First-principles data

## low-density a-InGaZnO4 (ρ = 5.24 g/cm³), O atom (bonded to 1 In, 1 Ga and 2 Zn at 1.87 to 2.38 Å), no defects, quench #7
HSE06 on r²SCAN geometries results
remark: such values missed their lab check; a learned potential made the glass
NQCC C_Q for ¹⁷O: -2.32 MHz

## a-InGaZnO (In:Ga:Zn = 3:1:2), O atom (bonded to 2 In and 2 Zn; 3.95 Å from the defect) at interstitial H (charge +1; as a hydroxyl; nearest metals In at 2.6 Å, In at 2.7 Å, Ga at 2.9 Å, In at 3.0 Å and Ga at 3.1 Å)
HSE06 on r²SCAN geometries results
remark: such values missed their lab check; a learned potential made the glass
NQCC C_Q for ¹⁷O: -2.91 MHz

## amorphous In-Ga-Zn oxide (In:Ga:Zn = 10:1:1), O atom (bonded to 4 In; 3.33 Å from the defect) at an O vacancy (charge +2; the missing O was bonded to 2 In, 1 Ga and 1 Zn; nearest metals Zn at 1.9 Å, In at 2.3 Å, In at 2.5 Å, Ga at 2.5 Å and Ga at 3.6 Å)
LAK on r²SCAN geometries results
remark: such values missed their lab check; a learned potential made the glass
NQCC C_Q for ¹⁷O: 2.30 MHz

## amorphous In-Ga-Zn oxide (In:Ga:Zn = 2:1:1), O atom (bonded to 1 In, 1 Ga and 2 Zn; 2.81 Å from the defect) at an O vacancy holding one H (charge -1; as H on metal; the missing O was bonded to 1 Ga and 2 Zn; nearest metals Zn at 1.6 Å, Ga at 1.6 Å, Zn at 2.2 Å, Zn at 2.6 Å and In at 3.3 Å)
LAK on r²SCAN geometries results
remark: such values missed their lab check; a learned potential made the glass; the structure isn't a minimum in HSE06; it may ionize in a larger cell; metals trap two of the electrons, and in HSE06 such forms are almost never as stable as charge +1
NQCC C_Q for ¹⁷O: 3.68 MHz

## a-InGaZnO (In:Ga:Zn = 1:1:2), O atom (bonded to 2 In and 1 Ga; 3.38 Å from the defect) at an O vacancy holding one H (charge +1; as H on metal; the missing O was bonded to 2 In and 2 Zn; nearest metals Zn at 1.9 Å, In at 2.1 Å, In at 2.5 Å, Zn at 3.0 Å and Ga at 3.4 Å)
HSE06 on r²SCAN geometries results
remark: such values missed their lab check; a learned potential made the glass
NQCC C_Q for ¹⁷O: 3.78 MHz

## amorphous oxide of In and Ga in the atomic ratio 3:1, O atom (bonded to 3 In and 1 Ga at 1.91 to 2.34 Å), no defects, quench #2
r²SCAN with semicore states results
remark: such values missed their lab check; a learned potential made the glass
NQCC C_Q for ¹⁷O: 2.43 MHz

## amorphous In-Ga-Zn oxide (In:Ga:Zn = 1:3:2), O atom (bonded to 2 In and 2 Zn; 3.68 Å from the defect) at interstitial H (charge +1; as a hydroxyl; nearest metals Ga at 2.5 Å, Zn at 2.6 Å, Zn at 2.6 Å, Zn at 2.7 Å and Zn at 2.7 Å)
r2SCAN results
remark: such values missed their lab check; a learned potential made the glass
NQCC C_Q for ¹⁷O: 2.53 MHz
ηQ: 0.75

## amorphous oxide of In and Ga in the atomic ratio 2:1, O atom (bonded to 2 In and 1 Ga; 3.77 Å from the defect) at interstitial H (charge +1; as a hydroxyl; nearest metals In at 2.5 Å, In at 2.6 Å, Ga at 2.6 Å, In at 2.6 Å and In at 2.7 Å)
LAK on r²SCAN geometries results
remark: such values missed their lab check; a learned potential made the glass
NQCC C_Q for ¹⁷O: 6.00 MHz

## amorphous In-Ga-Zn oxide (In:Ga:Zn = 5:1:6), O atom (bonded to 3 In; 3.25 Å from the defect) at interstitial H (charge -1; as H on metal; nearest metals Zn at 1.7 Å, Zn at 1.7 Å, Ga at 2.8 Å, Zn at 3.0 Å and In at 3.1 Å)
HSE06 on r²SCAN geometries results
remark: such values missed their lab check; a learned potential made the glass; usually not the lowest form at this charge
NQCC C_Q for ¹⁷O: 5.44 MHz

## a-InGaZnO (In:Ga:Zn = 3:1:1), O atom (bonded to 2 In and 1 Ga; 3.45 Å from the defect) at interstitial H (charge -1; as a hydroxyl; nearest metals In at 2.7 Å, In at 2.8 Å, In at 2.9 Å, Ga at 2.9 Å and Zn at 3.1 Å)
HSE06 on r²SCAN geometries results
remark: such values missed their lab check; a learned potential made the glass; it may ionize in a larger cell; metals trap two of the electrons, and in HSE06 such forms are almost never as stable as charge +1; includes a lasting rearrangement of the glass
NQCC C_Q for ¹⁷O: 5.87 MHz

## amorphous oxide of In and Zn in the atomic ratio 1:3, O atom (neighbours Zn at 1.89 Å (which has 3 O), In at 2.09 Å (4 O), In at 2.13 Å (6 O); 3.0 Å from the defect) at an O vacancy holding one H (charge -1; as H on metal; the missing O was bonded to 1 In and 3 Zn; nearest metals Zn at 2.0 Å, Zn at 2.1 Å, Zn at 2.4 Å, In at 2.5 Å and Zn at 3.1 Å)
HSE06 on r²SCAN geometries results
remark: such values missed their lab check; a learned potential made the glass; it may ionize in a larger cell; metals trap two of the electrons, and in HSE06 such forms are almost never as stable as charge +1; includes a lasting rearrangement of the glass
NQCC C_Q for ¹⁷O: 5.15 MHz
ηQ: 0.72

## amorphous oxide of In and Ga in the atomic ratio 1:1, O atom (bonded to 1 In and 2 Ga at 1.81 to 2.16 Å) (the lower in coupling of 2 such), no defects, quench #4
r2SCAN results
remark: such values missed their lab check; a learned potential made the glass
NQCC C_Q for ¹⁷O: 3.96 MHz
ηQ: 0.36

## amorphous oxide of Ga and Zn in the atomic ratio 1:5, O atom (bonded to 2 Ga and 1 Zn; 2.97 Å from the defect) at an O vacancy holding one H (charge +1; as H on metal; the missing O was bonded to 1 Ga and 2 Zn; nearest metals Ga at 1.9 Å, Zn at 2.0 Å, Zn at 2.6 Å, Zn at 2.8 Å and Zn at 2.9 Å)
LAK on r²SCAN geometries results
remark: such values missed their lab check; a learned potential made the glass; includes a lasting rearrangement of the glass
NQCC C_Q for ¹⁷O: 4.55 MHz

## amorphous In-Ga oxide (In:Ga = 1:2), O atom (bonded to 3 Ga; 2.84 Å from the defect) at an O vacancy holding one H (charge -1; as H on metal; the missing O was bonded to 2 In and 1 Ga; nearest metals Ga at 1.5 Å, In at 2.0 Å, In at 2.4 Å, Ga at 3.0 Å and Ga at 3.4 Å)
HSE06 on r²SCAN geometries results
remark: such values missed their lab check; a learned potential made the glass; metals trap two of the electrons, and in HSE06 such forms are almost never as stable as charge +1
NQCC C_Q for ¹⁷O: 6.36 MHz

## amorphous Ga2O3, O atom (bonded to 3 Ga; 3.23 Å from the defect) at interstitial H (charge +1; as a hydroxyl; nearest metals Ga at 2.4 Å, Ga at 2.5 Å, Ga at 2.7 Å, Ga at 3.1 Å and Ga at 3.3 Å)
r2SCAN results
remark: such values missed their lab check; a learned potential made the glass; includes a lasting rearrangement of the glass
NQCC C_Q for ¹⁷O: 5.82 MHz
ηQ: 0.20